electron-impact ion-pair formation from gas-phase CoCl(OH) yielding CoCl⁺ and OH⁻ was studied in r²SCAN-D4//ωB97X-D3(BJ) (remark: not checked against measurements), where its minimum energy thermochemically required for the reaction at 0 K equals 11.26 eV.
Within PBEsol, perovskite (BaTiO$_3$)_8 containing 1 substitutional Zr at Ti positions (SG R3m, σ$_{ij}$ = 0, pseudocubic a ≤ b ≤ c) (remark: the same calculation in r2SCAN+rVV10 missed its lab check; the cell is polar, so this may be a frozen ferroelectric's response) is found to have a soft-mode frequency along the a axis of 152 cm^-1, a frequency of the b-polarised soft phonon of 152 cm^-1, a wavenumber of the soft transverse optical phonon polarised along c of 152 cm^-1, an a-axis soft-mode contribution normalized to the a-axis ionic dielectric constant of 0.13, a fraction of the b-axis ionic permittivity due to the soft mode of 0.13 and a soft-mode dielectric strength normalised to the sum over all polar phonons (E ∥ c) of 0.13.